scalar-relativistic PBE0 predicts that an isolated pair of neutral Al and Nb atoms (lowest electronic state found, classical scattering by the repulsive part of the potential, by centre-of-mass energy) (remark: not checked against measurements) has a transport cross section at 100 eV of 3.77 Å², a transport cross section at 300 eV of 2.18 Å², a transport cross section at 1000 eV of 1.04 Å² and a transport cross section at 3000 eV of 0.494 Å².

scalar-relativistic r2SCAN gives the B + I system (two neutral atoms in free space) (energy: CM frame, scattering: classical, potential: repulsive part, state: lowest found) (remark: not checked against measurements) a transport cross section at 100 eV of 2.95 Å², a transport cross section at 300 eV of 1.59 Å², a transport cross section at 1000 eV of 0.724 Å² and a transport cross section at 3000 eV of 0.302 Å².

scalar-relativistic CCSD(T) gives the Ca + Ag system (two neutral atoms in free space) (energy: CM frame, scattering: classical, potential: repulsive part, state: lowest found) (remark: not checked against measurements) a transport cross section at 100 eV of 4.10 Å², a transport cross section at 300 eV of 2.50 Å², a transport cross section at 1000 eV of 1.36 Å² and a transport cross section at 3000 eV of 0.684 Å².

scalar-relativistic r2SCAN gives the Mg + Sn system (two neutral atoms in free space) (energy: CM frame, scattering: classical, potential: repulsive part, state: lowest found) (remark: not checked against measurements) a transport cross section at 100 eV of 3.76 Å², a transport cross section at 300 eV of 2.27 Å², a transport cross section at 1000 eV of 1.12 Å² and a transport cross section at 3000 eV of 0.530 Å².

scalar-relativistic r2SCAN gives an isolated pair of neutral Na and K atoms (lowest electronic state found, classical scattering by the repulsive part of the potential, by centre-of-mass energy) (remark: not checked against measurements) a transport cross section at 100 eV of 2.93 Å², a transport cross section at 300 eV of 1.49 Å², a transport cross section at 1000 eV of 0.682 Å² and a transport cross section at 3000 eV of 0.277 Å².

scalar-relativistic r2SCAN gives the Hf + Pb system (two neutral atoms in free space) (energy: CM frame, scattering: classical, potential: repulsive part, state: lowest found) (remark: not checked against measurements) a transport cross section at 100 eV of 5.94 Å², a transport cross section at 300 eV of 3.86 Å², a transport cross section at 1000 eV of 2.26 Å² and a transport cross section at 3000 eV of 1.32 Å².

scalar-relativistic LDA predicts that the B + V system (two neutral atoms in free space) (energy: CM frame, scattering: classical, potential: repulsive part, state: lowest found) (remark: not checked against measurements) has a transport cross section at 100 eV of 1.77 Å², a transport cross section at 300 eV of 0.997 Å², a transport cross section at 1000 eV of 0.420 Å² and a transport cross section at 3000 eV of 0.165 Å².

scalar-relativistic r2SCAN predicts that an isolated pair of neutral K and As atoms (lowest electronic state found, classical scattering by the repulsive part of the potential, by centre-of-mass energy) (remark: not checked against measurements) has a transport cross section at 100 eV of 3.89 Å², a transport cross section at 300 eV of 2.27 Å², a transport cross section at 1000 eV of 1.11 Å² and a transport cross section at 3000 eV of 0.543 Å².

scalar-relativistic CCSD(T) gives the Li + O system (two neutral atoms in free space) (energy: CM frame, scattering: classical, potential: repulsive part, state: lowest found) (remark: not checked against measurements) a transport cross section at 100 eV of 0.807 Å², a transport cross section at 300 eV of 0.352 Å², a transport cross section at 1000 eV of 0.123 Å² and a transport cross section at 3000 eV of 0.0354 Å².

scalar-relativistic PBE0 predicts that the P + Rh system (two neutral atoms in free space) (energy: CM frame, scattering: classical, potential: repulsive part, state: lowest found) (remark: not checked against measurements) has a transport cross section at 100 eV of 3.59 Å², a transport cross section at 300 eV of 2.29 Å², a transport cross section at 1000 eV of 1.17 Å² and a transport cross section at 3000 eV of 0.567 Å².

scalar-relativistic PBE0 predicts that the Ni + Cs system (two neutral atoms in free space) (energy: CM frame, scattering: classical, potential: repulsive part, state: lowest found) (remark: not checked against measurements) has a transport cross section at 100 eV of 4.26 Å², a transport cross section at 300 eV of 2.77 Å², a transport cross section at 1000 eV of 1.56 Å² and a transport cross section at 3000 eV of 0.827 Å².

scalar-relativistic LDA gives the Ne + Na system (two neutral atoms in free space) (energy: CM frame, scattering: classical, potential: repulsive part, state: lowest found) (remark: not checked against measurements) a transport cross section at 100 eV of 2.22 Å², a transport cross section at 300 eV of 1.04 Å², a transport cross section at 1000 eV of 0.435 Å² and a transport cross section at 3000 eV of 0.172 Å².